First-principles data

According to SG4, RuPtRh4Co2Al8 (space group P2/m) (remark: doubtful: a label or description may not fit the structure that was computed) has an energy relative to the composition-weighted average of RuRh2CoAl4 and PtRh2CoAl4 in their R-3m forms of -7.341 meV atom⁻¹.